Relaxed structures from a DFT study of Al substituting for Mo at the coincidence interface of tetragonal MoSi2(110) with O-terminated α-quartz SiO2(0001)

They can include metastable forms and reference structures, such as a clean host or a free molecule. Learned potentials proposed many of the starting structures, and made any amorphous part.

A slab (Mo47O84Si129, net moment 1.8 μB), relaxed in r2SCAN with the first 48 atoms held:
260
Lattice="13.5521 0 0 6.7438 11.755 0 0 0 35.76" pbc="T T F"
Si 11.735 5.017 15.068
Si 16.52 6.663 15.313
Si 7.005 3.799 15.428
Si 12.997 10.16 15.391
Si 10.858 0.272 15.528
Si 2.146 1.629 15.549
O 11.549 3.495 15.582
Si 7.978 8.313 15.636
O 16.354 5.294 16.173
O 13.618 8.91 16.209
O 2.365 0.235 16.319
O 11.591 6.006 16.345
O 16.378 7.924 16.29
O 7.434 2.557 16.372
O 6.739 5.064 16.422
O 17.234 10.795 16.534
O 12.468 11.173 16.567
O 11.331 1.356 16.683
O 1.94 2.75 16.739
O 8.478 7.139 16.692
O 7.2 9.367 16.652
Si 11.523 3.014 17.177
Si 16.282 5.297 17.862
Si 13.972 9.064 17.891
Si 16.12 10.508 17.946
Si 11.7 5.409 17.984
Si 7.162 2.565 18.054
Si 7.144 5.148 18.103
Si 9.457 6.569 18.131
Si 7.121 10.484 18.069
Si 11.685 10.558 18.084
Mo 9.457 11.721 18.245
Si 2.705 2.8 18.276
Mo 13.926 4.008 18.313
Mo 7.139 7.89 18.349
Mo 16.287 7.909 18.286
Mo 18.447 11.67 18.331
Mo 7.171 0.005 18.384
Mo 4.936 3.928 18.43
Mo 9.439 3.941 18.351
Si 13.987 6.564 18.393
Mo 11.673 7.933 18.424
Si 9.317 1.348 18.528
Si 4.974 1.372 18.454
Si 4.962 6.47 18.463
Si 9.544 9.224 18.472
Si 18.451 9.164 18.571
Si 13.327 1.708 18.715
O 4.013 2.946 6.504
O 4.981 1.69 6.687
O 5.428 7.741 6.849
O 13.772 0.627 6.862
O 8.919 5.31 6.886
O 11.011 8.504 6.968
O 15.116 11.38 7.11
O 15.073 5.35 7.188
O 7.619 11.169 7.707
Si 4.429 2.48 7.995
O 8.365 6.203 8.111
O 17.592 9.545 8.066
O 11.447 7.613 8.239
O 15.631 4.366 8.336
Si 5.091 8.265 8.332
Si 9.084 4.775 8.403
O 16.232 9.176 8.427
Si 13.541 0.547 8.46
Si 10.575 8.975 8.453
Si 15.374 10.637 8.484
Si 14.599 5.572 8.723
O 5.463 3.342 8.872
O 3.414 1.7 8.964
O 8.158 3.584 8.963
O 9.07 8.892 8.958
O 12.116 0.213 9.079
O 10.512 4.702 9.113
O 6.392 8.837 9.11
O 13.119 5.207 9.178
O 11.34 10.194 9.186
O 4.343 7.208 9.31
O 14.037 10.126 9.26
O 14.305 1.575 9.436
O 16.223 11.608 9.485
O 15.194 6.769 9.617
Si 6.765 3.545 9.796
Si 7.78 8.753 9.907
Si 11.767 5.089 10.046
Si 2.237 1.77 10.059
Si 12.685 10.219 10.106
Si 10.921 0.046 10.152
Si 16.655 7.013 10.31
O 6.63 4.957 10.571
O 7.829 7.361 10.73
O 6.847 2.324 10.845
O 2.296 3.208 10.776
O 11.476 6.48 10.827
O 7.867 9.998 10.948
O 10.85 1.416 11.002
O 12.665 11.579 10.989
O 2.45 0.577 11.139
O 11.971 3.875 11.104
O 3.408 5.646 11.135
O 12.581 8.934 11.085
O 17.997 10.537 11.127
O 16.548 8.271 11.332
Si 7.287 6.072 11.529
Si 6.498 1.086 11.808
Si 2.721 4.361 11.815
Si 12.041 7.618 11.83
Si 11.323 2.637 11.919
Si 8.5 11.104 11.929
Si 17.296 9.469 12.122
O 8.595 5.429 12.245
O 14.882 4.82 12.504
O 7.883 0.68 12.561
O 6.134 6.498 12.576
O 13.294 7.009 12.641
O 10.002 3.185 12.689
O 3.803 3.752 12.84
O 10.806 8.069 12.796
O 7.252 11.659 12.805
O 5.364 1.557 12.877
O 12.453 2.073 12.941
O 9.652 10.467 12.881
O 16.197 10.278 13.006
O 18.444 8.816 13.078
Si 9.337 4.507 13.334
Si 14.188 5.936 13.437
Si 15.329 11.478 13.645
Si 13.248 0.924 13.745
Si 4.569 2.668 13.742
Si 5.539 7.471 13.714
Si 10.366 9.304 13.742
O 10.548 5.352 14.017
O 15.357 6.734 14.197
O 8.23 4.089 14.431
O 13.206 5.15 14.447
O 11.713 9.812 14.478
O 14.146 10.862 14.539
O 12.171 0.048 14.615
O 9.581 0.607 14.608
O 4.424 6.69 14.581
O 6.829 7.838 14.638
O 14.324 1.654 14.71
O 3.457 1.943 14.67
O 5.636 3.469 14.654
O 9.278 8.839 14.868
Mo 1.567 1.97 20.506
Si 8.337 3.291 20.509
Si 12.814 3.396 20.531
Si 6.066 4.568 20.543
Si 10.571 4.592 20.457
Si 15.076 4.617 20.504
Si 10.585 7.223 20.544
Si 15.122 7.237 20.524
Si 8.28 8.502 20.546
Si 12.827 8.548 20.523
Si 8.317 11.127 20.503
Si 12.836 11.111 20.515
Si 17.315 11.126 20.496
Si 8.297 0.642 20.618
Si 3.797 0.653 20.558
Mo 6.053 1.975 20.629
Mo 10.599 1.962 20.603
Si 3.815 3.317 20.575
Mo 3.803 5.921 20.622
Mo 8.318 5.918 20.555
Mo 12.838 5.934 20.57
Si 6.077 7.206 20.586
Si 17.303 8.513 20.627
Mo 6.064 9.82 20.629
Mo 10.552 9.837 20.64
Mo 15.092 9.821 20.625
Si 12.837 0.567 20.679
Mo 2.672 0.044 22.843
Si 4.95 1.333 22.814
Si 9.479 1.342 22.805
Si 13.993 1.355 22.822
Si 2.666 2.641 22.802
Si 7.188 2.631 22.835
Si 11.708 2.645 22.842
Mo 4.931 3.941 22.844
Mo 9.453 3.94 22.811
Mo 13.97 3.941 22.805
Si 7.2 5.254 22.8
Si 11.713 5.263 22.789
Si 16.223 5.255 22.836
Si 4.916 6.547 22.819
Si 9.427 6.548 22.78
Si 13.95 6.565 22.771
Mo 11.699 7.868 22.833
Si 9.441 9.174 22.817
Si 13.966 9.184 22.804
Si 18.488 9.175 22.84
Si 11.699 10.479 22.848
Si 16.201 10.469 22.815
Mo 7.206 0.03 22.869
Mo 11.725 0.029 22.855
Mo 7.179 7.865 22.856
Mo 16.221 7.866 22.856
Si 7.178 10.461 22.857
Si 10.552 4.597 25.028
Si 15.103 7.24 25.034
Si 3.788 0.653 25.081
Si 8.326 0.69 25.134
Si 12.841 0.691 25.083
Mo 1.558 1.999 25.072
Mo 6.054 1.978 25.111
Mo 10.604 2.01 25.117
Si 3.813 3.29 25.139
Si 8.326 3.301 25.061
Si 6.039 4.572 25.089
Si 15.087 4.602 25.092
Mo 3.788 5.888 25.08
Mo 8.313 5.893 25.067
Mo 12.85 5.913 25.056
Si 6.05 7.198 25.126
Si 10.586 7.222 25.071
Si 8.309 8.484 25.107
Si 12.82 8.522 25.095
Si 17.382 8.53 25.113
Mo 6.034 9.817 25.123
Mo 10.559 9.816 25.081
Mo 15.088 9.837 25.102
Si 8.296 11.118 25.111
Si 17.358 11.136 25.098
Si 12.817 3.306 25.181
Si 12.834 11.139 25.155
Si 13.928 1.537 27.223
Mo 9.476 3.978 27.249
Si 11.642 5.241 27.17
Mo 16.261 7.97 27.241
Mo 7.211 0.069 27.344
Mo 11.772 0.083 27.296
Si 4.885 1.173 27.335
Si 7.239 2.666 27.287
Mo 13.954 4.061 27.341
Si 7.124 5.187 27.288
Si 9.485 6.594 27.324
Si 13.994 6.661 27.269
Mo 7.156 7.756 27.293
Mo 11.735 7.818 27.274
Si 16.239 10.664 27.301
Mo 9.334 11.715 27.294
Si 9.532 1.415 27.435
Si 2.686 2.459 27.354
Mo 4.921 3.867 27.374
Si 16.255 5.455 27.368
Si 4.914 6.539 27.396
Si 9.492 9.121 27.361
Si 13.965 9.246 27.391
Si 7.175 10.229 27.359
Si 11.616 10.4 27.383
Mo 18.4 9.168 27.742
Mo 11.716 2.707 27.81
Si 0.409 0.098 29.049
Si 2.639 3.946 29.093
Si 12.802 5.752 29.144
Si 6.009 2.063 29.174
Si 8.334 5.807 29.18
Si 15.604 9.416 29.252

A slab (AlMo46O84Si129, net moment 1.7 μB), relaxed in r2SCAN with the first 48 atoms held:
260
Lattice="13.5521 0 0 6.7438 11.755 0 0 0 35.76" pbc="T T F"
Si 11.735 5.017 15.068
Si 16.52 6.663 15.313
Si 7.005 3.799 15.428
Si 12.997 10.16 15.391
Si 10.858 0.272 15.528
Si 2.146 1.629 15.549
O 11.549 3.495 15.582
Si 7.978 8.313 15.636
O 16.354 5.294 16.173
O 13.618 8.91 16.209
O 2.365 0.235 16.319
O 11.591 6.006 16.345
O 16.378 7.924 16.29
O 7.434 2.557 16.372
O 6.739 5.064 16.422
O 17.234 10.795 16.534
O 12.468 11.173 16.567
O 11.331 1.356 16.683
O 1.94 2.75 16.739
O 8.478 7.139 16.692
O 7.2 9.367 16.652
Si 11.523 3.014 17.177
Si 16.282 5.297 17.862
Si 13.972 9.064 17.891
Si 16.12 10.508 17.946
Si 11.7 5.409 17.984
Si 7.162 2.565 18.054
Si 7.144 5.148 18.103
Si 9.457 6.569 18.131
Si 7.121 10.484 18.069
Si 11.685 10.558 18.084
Mo 9.457 11.721 18.245
Si 2.705 2.8 18.276
Mo 13.926 4.008 18.313
Mo 7.139 7.89 18.349
Mo 16.287 7.909 18.286
Mo 18.447 11.67 18.331
Mo 7.171 0.005 18.384
Mo 4.936 3.928 18.43
Mo 9.439 3.941 18.351
Si 13.987 6.564 18.393
Mo 11.673 7.933 18.424
Si 9.317 1.348 18.528
Si 4.974 1.372 18.454
Si 4.962 6.47 18.463
Si 9.544 9.224 18.472
Si 18.451 9.164 18.571
Si 13.327 1.708 18.715
O 4.015 2.942 6.503
O 4.982 1.687 6.687
O 13.775 0.628 6.862
O 8.921 5.312 6.885
O 5.43 7.738 6.85
O 11.012 8.503 6.968
O 15.115 11.377 7.11
O 15.075 5.349 7.189
O 7.624 11.172 7.708
Si 4.433 2.48 7.995
O 8.368 6.207 8.111
O 17.596 9.546 8.066
O 11.451 7.614 8.24
O 15.634 4.367 8.337
Si 5.094 8.266 8.332
Si 9.087 4.779 8.402
O 16.236 9.177 8.43
Si 13.545 0.549 8.46
Si 10.579 8.976 8.453
Si 15.377 10.637 8.485
Si 14.602 5.573 8.724
O 5.468 3.344 8.867
O 3.418 1.702 8.966
O 8.161 3.588 8.965
O 9.076 8.894 8.961
O 12.12 0.215 9.08
O 10.516 4.705 9.111
O 6.397 8.839 9.106
O 13.122 5.21 9.181
O 11.346 10.197 9.182
O 4.348 7.211 9.313
O 14.043 10.127 9.266
O 14.309 1.579 9.435
O 16.227 11.611 9.482
O 15.198 6.771 9.616
Si 6.767 3.547 9.795
Si 7.782 8.754 9.907
Si 11.769 5.091 10.047
Si 2.24 1.772 10.059
Si 12.688 10.22 10.106
Si 10.924 0.047 10.152
Si 16.658 7.015 10.311
O 6.63 4.957 10.572
O 7.83 7.361 10.729
O 6.848 2.324 10.841
O 2.3 3.209 10.779
O 11.477 6.48 10.829
O 7.868 9.997 10.95
O 10.852 1.416 11.002
O 12.666 11.579 10.991
O 2.451 0.577 11.138
O 11.972 3.876 11.104
O 3.409 5.647 11.136
O 12.579 8.935 11.084
O 17.999 10.537 11.127
O 16.549 8.273 11.334
Si 7.286 6.074 11.528
Si 6.497 1.089 11.807
Si 2.719 4.364 11.816
Si 12.039 7.62 11.831
Si 11.323 2.639 11.919
Si 8.499 11.106 11.93
Si 17.296 9.471 12.123
O 8.594 5.432 12.247
O 14.877 4.826 12.498
O 7.88 0.685 12.564
O 6.132 6.502 12.574
O 13.291 7.014 12.646
O 10.001 3.187 12.687
O 3.796 3.758 12.848
O 10.803 8.072 12.795
O 7.25 11.662 12.802
O 5.36 1.563 12.871
O 12.451 2.075 12.944
O 9.65 10.471 12.884
O 16.196 10.282 13.003
O 18.442 8.819 13.08
Si 9.336 4.509 13.334
Si 14.186 5.938 13.437
Si 15.328 11.481 13.646
Si 13.248 0.926 13.745
Si 4.567 2.671 13.742
Si 5.538 7.473 13.714
Si 10.364 9.306 13.743
O 10.549 5.352 14.017
O 15.357 6.734 14.196
O 8.23 4.089 14.431
O 13.206 5.149 14.447
O 11.713 9.812 14.478
O 14.146 10.862 14.54
O 12.171 0.048 14.614
O 9.581 0.608 14.608
O 4.424 6.691 14.582
O 6.829 7.839 14.638
O 14.324 1.654 14.71
O 3.458 1.942 14.67
O 5.636 3.469 14.654
O 9.279 8.84 14.869
Mo 1.566 1.971 20.509
Si 8.338 3.291 20.513
Si 12.816 3.396 20.535
Si 6.065 4.567 20.539
Si 10.571 4.592 20.46
Si 15.077 4.618 20.5
Mo 8.318 5.919 20.549
Si 10.586 7.223 20.543
Si 15.122 7.237 20.523
Si 8.28 8.503 20.545
Si 12.829 8.548 20.519
Si 8.317 11.128 20.505
Si 12.836 11.112 20.515
Si 17.317 11.128 20.5
Si 8.298 0.644 20.619
Si 3.796 0.654 20.561
Mo 6.053 1.974 20.63
Mo 10.599 1.961 20.603
Si 3.812 3.315 20.574
Mo 3.802 5.921 20.62
Mo 12.84 5.933 20.571
Si 6.077 7.208 20.583
Si 17.304 8.514 20.624
Mo 6.065 9.82 20.628
Mo 10.552 9.838 20.639
Mo 15.094 9.823 20.623
Si 12.838 0.568 20.683
Si 4.948 1.333 22.818
Si 9.479 1.346 22.817
Si 13.99 1.349 22.833
Si 2.66 2.636 22.813
Si 7.19 2.629 22.84
Si 11.71 2.647 22.831
Mo 4.926 3.938 22.839
Mo 9.453 3.949 22.812
Mo 13.969 3.94 22.813
Si 7.2 5.253 22.786
Si 11.708 5.264 22.799
Si 16.22 5.252 22.833
Si 4.916 6.548 22.81
Si 9.426 6.545 22.771
Si 13.947 6.563 22.773
Mo 11.7 7.87 22.828
Mo 16.223 7.866 22.85
Si 9.442 9.176 22.814
Si 13.968 9.186 22.802
Si 18.491 9.178 22.837
Si 11.7 10.479 22.846
Si 16.204 10.473 22.814
Mo 2.672 0.041 22.851
Mo 7.205 0.03 22.867
Mo 11.736 0.027 22.864
Mo 7.18 7.866 22.853
Si 7.178 10.464 22.86
Mo 8.313 5.893 25.05
Si 10.602 7.219 25.038
Si 15.104 7.241 25.017
Si 3.791 0.653 25.089
Si 8.324 0.689 25.133
Si 12.836 0.703 25.133
Mo 1.547 1.994 25.093
Mo 6.046 1.979 25.117
Mo 10.571 2 25.065
Si 3.804 3.289 25.132
Si 8.326 3.303 25.079
Si 12.843 3.327 25.139
Si 6.026 4.564 25.054
Si 10.555 4.587 25.071
Si 15.087 4.602 25.129
Mo 3.795 5.894 25.062
Mo 12.843 5.921 25.07
Si 6.047 7.196 25.119
Si 8.312 8.481 25.101
Si 12.829 8.522 25.088
Si 17.383 8.531 25.094
Mo 6.039 9.809 25.134
Mo 10.564 9.811 25.085
Mo 15.095 9.833 25.092
Si 8.298 11.124 25.121
Si 12.835 11.14 25.147
Si 17.362 11.146 25.104
Si 7.086 5.159 27.204
Si 9.49 6.611 27.206
Si 14.038 6.676 27.245
Mo 16.272 7.98 27.233
Mo 11.796 0.017 27.335
Mo 7.208 0.053 27.327
Si 13.908 1.565 27.303
Si 2.661 2.462 27.333
Si 7.229 2.639 27.326
Mo 9.363 4.056 27.304
Si 11.68 5.227 27.255
Si 16.251 5.464 27.326
Mo 7.181 7.705 27.314
Mo 11.747 7.814 27.294
Si 16.234 10.685 27.312
Mo 9.339 11.706 27.311
Si 4.882 1.173 27.361
Si 9.532 1.437 27.396
Mo 4.888 3.882 27.365
Mo 14.019 4.103 27.377
Si 4.903 6.537 27.395
Si 9.535 9.123 27.371
Si 13.984 9.257 27.36
Si 7.226 10.17 27.354
Si 11.639 10.414 27.383
Al 11.639 2.722 27.521
Mo 18.415 9.181 27.695
Si 7.15 11.748 29.025
Si 2.677 3.958 29.061
Si 8.327 5.831 29.078
Si 12.8 6.08 29.131
Si 5.988 2.059 29.208
Si 15.607 9.423 29.249

A slab (Mo47O84Si129, net moment 1.7 μB), relaxed in r2SCAN with the first 48 atoms held:
260
Lattice="13.5521 0 0 6.7438 11.755 0 0 0 35.76" pbc="T T F"
Si 11.735 5.017 15.068
Si 16.52 6.663 15.313
Si 7.005 3.799 15.428
Si 12.997 10.16 15.391
Si 10.858 0.272 15.528
Si 2.146 1.629 15.549
O 11.549 3.495 15.582
Si 7.978 8.313 15.636
O 16.354 5.294 16.173
O 13.618 8.91 16.209
O 2.365 0.235 16.319
O 11.591 6.006 16.345
O 16.378 7.924 16.29
O 7.434 2.557 16.372
O 6.739 5.064 16.422
O 17.234 10.795 16.534
O 12.468 11.173 16.567
O 11.331 1.356 16.683
O 1.94 2.75 16.739
O 8.478 7.139 16.692
O 7.2 9.367 16.652
Si 11.523 3.014 17.177
Si 16.282 5.297 17.862
Si 13.972 9.064 17.891
Si 16.12 10.508 17.946
Si 11.7 5.409 17.984
Si 7.162 2.565 18.054
Si 7.144 5.148 18.103
Si 9.457 6.569 18.131
Si 7.121 10.484 18.069
Si 11.685 10.558 18.084
Mo 9.457 11.721 18.245
Si 2.705 2.8 18.276
Mo 13.926 4.008 18.313
Mo 7.139 7.89 18.349
Mo 16.287 7.909 18.286
Mo 18.447 11.67 18.331
Mo 7.171 0.005 18.384
Mo 4.936 3.928 18.43
Mo 9.439 3.941 18.351
Si 13.987 6.564 18.393
Mo 11.673 7.933 18.424
Si 9.317 1.348 18.528
Si 4.974 1.372 18.454
Si 4.962 6.47 18.463
Si 9.544 9.224 18.472
Si 18.451 9.164 18.571
Si 13.327 1.708 18.715
O 4.014 2.942 6.504
O 4.981 1.686 6.687
O 5.43 7.736 6.849
O 13.777 0.624 6.862
O 8.92 5.312 6.887
O 11.011 8.501 6.966
O 15.11 11.372 7.111
O 15.074 5.348 7.188
O 7.628 11.17 7.708
Si 4.433 2.479 7.996
O 8.367 6.205 8.114
O 17.597 9.543 8.064
O 11.451 7.613 8.238
O 15.634 4.367 8.336
Si 5.095 8.263 8.332
Si 9.088 4.777 8.404
O 16.238 9.176 8.43
Si 13.547 0.547 8.46
Si 10.581 8.975 8.452
Si 15.377 10.635 8.485
Si 14.603 5.572 8.723
O 5.469 3.341 8.868
O 3.419 1.7 8.967
O 8.163 3.586 8.967
O 9.079 8.893 8.963
O 12.123 0.21 9.081
O 10.518 4.703 9.11
O 6.399 8.836 9.105
O 13.123 5.209 9.182
O 11.349 10.197 9.179
O 4.349 7.21 9.314
O 14.047 10.123 9.272
O 14.309 1.578 9.433
O 16.229 11.611 9.479
O 15.198 6.77 9.615
Si 6.768 3.547 9.796
Si 7.784 8.753 9.907
Si 11.77 5.09 10.047
Si 2.24 1.771 10.059
Si 12.688 10.22 10.107
Si 10.925 0.046 10.151
Si 16.658 7.014 10.31
O 6.629 4.958 10.57
O 7.831 7.361 10.731
O 6.849 2.325 10.845
O 2.299 3.208 10.778
O 11.476 6.48 10.828
O 7.867 9.998 10.948
O 10.853 1.417 10.999
O 12.666 11.581 10.989
O 2.45 0.576 11.139
O 11.972 3.876 11.105
O 3.409 5.646 11.136
O 12.575 8.936 11.086
O 17.998 10.537 11.127
O 16.549 8.272 11.333
Si 7.287 6.073 11.528
Si 6.498 1.088 11.808
Si 2.72 4.363 11.816
Si 12.039 7.619 11.831
Si 11.324 2.637 11.919
Si 8.499 11.104 11.93
Si 17.296 9.47 12.123
O 8.595 5.429 12.245
O 14.88 4.823 12.501
O 7.882 0.682 12.562
O 6.133 6.5 12.576
O 13.293 7.012 12.642
O 10.002 3.185 12.688
O 3.799 3.755 12.845
O 10.804 8.068 12.798
O 7.252 11.659 12.806
O 5.362 1.56 12.874
O 12.452 2.072 12.942
O 9.651 10.467 12.881
O 16.197 10.279 13.006
O 18.444 8.818 13.079
Si 9.337 4.507 13.334
Si 14.187 5.938 13.437
Si 15.329 11.479 13.646
Si 13.248 0.924 13.745
Si 4.568 2.669 13.743
Si 5.538 7.472 13.714
Si 10.365 9.304 13.743
O 10.548 5.351 14.017
O 15.357 6.734 14.197
O 8.23 4.088 14.431
O 13.206 5.15 14.446
O 11.713 9.812 14.478
O 14.146 10.862 14.54
O 12.171 0.048 14.615
O 9.581 0.608 14.608
O 4.424 6.691 14.581
O 6.829 7.838 14.638
O 14.324 1.654 14.71
O 3.457 1.942 14.67
O 5.636 3.469 14.654
O 9.279 8.84 14.869
Mo 1.567 1.97 20.506
Si 8.337 3.29 20.509
Si 12.814 3.395 20.532
Si 6.065 4.568 20.541
Si 10.571 4.592 20.457
Si 15.076 4.617 20.505
Si 10.585 7.223 20.545
Si 15.122 7.237 20.522
Si 8.28 8.503 20.548
Si 12.827 8.548 20.521
Si 8.317 11.126 20.506
Si 12.835 11.111 20.516
Si 17.315 11.127 20.495
Si 8.297 0.642 20.618
Si 3.796 0.652 20.56
Mo 6.052 1.975 20.629
Mo 10.6 1.962 20.603
Si 3.813 3.316 20.574
Mo 3.803 5.921 20.621
Mo 8.318 5.918 20.553
Mo 12.837 5.933 20.569
Si 6.077 7.207 20.587
Si 17.303 8.514 20.624
Mo 6.065 9.82 20.63
Mo 10.551 9.836 20.642
Mo 15.092 9.821 20.623
Si 12.838 0.567 20.679
Mo 2.671 0.042 22.848
Si 4.948 1.332 22.815
Si 9.478 1.343 22.806
Si 13.993 1.355 22.824
Si 2.665 2.638 22.804
Si 7.188 2.629 22.835
Si 11.709 2.645 22.843
Mo 4.929 3.94 22.841
Mo 9.453 3.942 22.81
Mo 13.97 3.94 22.805
Si 7.2 5.254 22.791
Si 11.714 5.261 22.789
Si 16.223 5.253 22.832
Si 4.916 6.549 22.819
Si 9.427 6.549 22.776
Si 13.948 6.563 22.769
Mo 11.701 7.867 22.834
Mo 16.22 7.865 22.848
Si 9.44 9.175 22.823
Si 13.963 9.185 22.803
Si 18.49 9.175 22.835
Si 16.199 10.469 22.816
Mo 7.205 0.03 22.868
Mo 11.724 0.03 22.853
Mo 7.179 7.862 22.859
Si 7.179 10.46 22.871
Si 11.698 10.478 22.853
Si 10.554 4.596 25.027
Si 15.099 7.238 25.014
Si 3.784 0.647 25.088
Si 8.326 0.69 25.133
Si 12.843 0.686 25.076
Mo 1.556 1.999 25.077
Mo 6.054 1.977 25.109
Mo 10.598 2.022 25.113
Si 3.809 3.287 25.139
Si 8.329 3.301 25.062
Si 6.032 4.569 25.068
Si 15.085 4.599 25.093
Mo 3.791 5.887 25.077
Mo 8.316 5.891 25.064
Mo 12.851 5.913 25.061
Si 6.059 7.205 25.137
Si 10.598 7.226 25.057
Si 8.303 8.483 25.129
Si 12.828 8.525 25.108
Si 17.387 8.535 25.086
Mo 6.043 9.812 25.117
Mo 10.56 9.811 25.089
Mo 15.087 9.837 25.097
Si 8.29 11.111 25.13
Si 17.36 11.139 25.085
Si 12.817 3.303 25.191
Si 12.838 11.135 25.159
Si 13.911 1.535 27.22
Si 7.111 5.168 27.234
Si 11.653 5.217 27.175
Si 9.506 6.597 27.249
Mo 16.296 7.965 27.189
Mo 7.211 0.073 27.347
Mo 11.753 0.101 27.255
Si 4.88 1.172 27.332
Si 7.233 2.654 27.28
Mo 9.457 3.997 27.271
Si 14.026 6.679 27.261
Mo 7.192 7.71 27.347
Mo 11.747 7.814 27.293
Si 16.264 10.663 27.27
Mo 9.33 11.705 27.302
Si 9.533 1.425 27.428
Si 2.68 2.447 27.364
Mo 4.918 3.865 27.366
Mo 13.954 4.067 27.355
Si 16.27 5.458 27.361
Si 4.922 6.572 27.373
Si 9.496 9.13 27.37
Si 7.118 10.193 27.395
Si 11.632 10.399 27.384
Si 14.034 9.242 27.461
Mo 11.728 2.692 27.861
Mo 18.288 9.182 28.022
Si 0.366 0.097 29.045
Si 2.643 3.952 29.086
Si 8.348 5.811 29.106
Si 12.777 5.856 29.122
Si 6.02 2.05 29.172
Si 15.821 9.426 29.273
